Computed values

When the band of the C-H stretch of CH3 bonded to C (one mode per cell) at the reacting site before the step (O)2Hf(NEtMe)2* + H2O → (O)2Hf(NEtMe)(OH)* + HNEtMe (earlier: Hf(NEtMe)4 binds at O-H and loses NEtMe as HNEtMe, then the grafted group loses NEtMe as HNEtMe to another O-H) on amorphous SiO2 surface model (OH coverage = 4.1 nm⁻²) (1.5 nm² surface cell) is calculated with r2SCAN+rVV10 (remark: one small patch, and a learned potential made the glass), the average length of the stretching bonds is 1.095 Å and the Cartesian interatomic force constant along the bond is 29.6 eV/Å².
When (20-25)[1-210] symmetric tilt grain boundary in hcp Ti is calculated with DFT-PBEsol (remark: the same calculation in r2SCAN missed its lab check; may depend on the cell's size), the EGB is 0.618 J/m2.
When Sb on Nb's site in NbN (P-6m2) is calculated with DFT-r2SCAN (remark: not checked against measurements), the solution energy of Sb relative to bulk Sb and bulk Nb is 5.79 eV.
We ran r2SCAN+rVV10 on m-ZrO2(001) with 7.5 bridging OH nm⁻², after Br substitution of 0.9 OH nm⁻² (1.07 nm² supercell) and found that its number of back bonds broken in the simulation cell is 0.
We ran DFT-HSE06 on a pair made of Ga on the As site and As-site N in AsGa (charge 0, spin 1, about Cs symmetry, nucleus: Ga with 3 As at 2.44 to 2.45 Å and 1 Ga at 2.59 Å, 2.59 Å from the atom with the most spin, mean of 2 alike) (remark: the ground state is unsure) and found that its spin density integrated over the atom's Voronoi cell is 0.240 electrons, its s contribution to the site's PAW-sphere spin magnetisation is 0.025 electrons, its site-projected net spin of p character (PAW sphere) is 0.169 electrons and its Nd↑ − Nd↓ in the atom's PAW sphere is 0.017 electrons.
We ran transition-state theory on r2SCAN+rVV10 on the reaction Zn-O + H2 → Zn-H + H-O of one molecule with one Zn-O bond in amorphous ZnSnO3 (at one 2 Å bond picked for a low transition state, with the attacked Zn bonded to 4 O, and the leaving O to 1 Zn and 2 Sn at angles of 102° and 117° to the bond) (remark: not checked against measurements; a learned potential made the glass; other bonds change too; may be several orders of magnitude too high; the search is unsure in glasses with a metal; reducing the cations instead may be far more favourable; no tunnelling or back reaction) and found that its log10 rate coefficient (s⁻¹, molecule already at the bond, 25 °C) is 9.5 and its log₁₀ k_eff (effective rate per bond in s⁻¹, equilibrium with 1 bar gas, 25 °C) is -7.9.
We ran LDA on r2SCAN+rVV10 geometries on a free-standing HfO2 slab (parent phase: polar orthorhombic Pca21, orientation: (100), cation layers: 6) (c as the polar axis, uptake of 2 H2O per surface in a 25 Å² cell) (remark: the same calculation in r2SCAN+rVV10 missed its lab check; the bare film is only metastable) and found that its mean H2O uptake energy per molecule, relative to the adsorbate-free film (negative if downhill) is -1.888 eV.
We ran PBE0-D3(BJ)//ωB97X-D3(BJ) on the gas-phase dissociative ionization e⁻ + SeCl(SMe) → SeCl + SMe⁺ (rearranged) + 2 e⁻ (remark: not checked against measurements) and found that its thermodynamic threshold (T = 0 K) is 10.48 eV.
We ran LAK on r2SCAN geometries on a Zn atom (bonded to 4 O; 3.82 Å from the defect) at an O vacancy (charge 0; the missing O was bonded to 2 Ga and 2 Zn; nearest metals Ga at 1.5 Å, Zn at 1.5 Å, Ga at 1.9 Å, Zn at 2.9 Å and Ga at 3.5 Å) in amorphous GaZnO_x (Ga/Zn = 1/2) (remark: such values missed their lab check; a learned potential made the glass) and found that its QCC C_Q for Zn-67 is 15.0 MHz.
When an O vacancy near the interface of SiO2 on both polar faces of 4H-SiC (5.2 Å into the amorphous SiO2 from interface 1, the Si face, (0001), of 4H-SiC against SiO2, total charge 0, reaction: Si-Si + a free H atom → Si• + H-Si, or a bridge of H) is calculated with RPBE (remark: one path at one site in one model; the start is hardly a minimum; not checked against measurements), the energy of reaction (final minus initial state) is -1.45 eV.
We ran optB88-vdW//rev-vdW-DF2 on the reaction CH2CHCH2O* → CH2CHCH2* + O* on Ni(111) (remark: not checked against measurements) and found that its reaction energy with each species adsorbed separately is -0.60 eV.
When BF3(ads) → BF2(ads) + F(ads) on the Ir(100) surface is calculated with rev-vdW-DF2, the B-F bond length in the transition state (breaking bond) is 2.10 Å, the rigid-slab imaginary frequency at the first-order saddle point, given as a positive number is 206 cm^-1, the net QTAIM charge on the adsorbate in the transition state is -0.41 e and the ZPE correction to the forward barrier is -0.06 eV.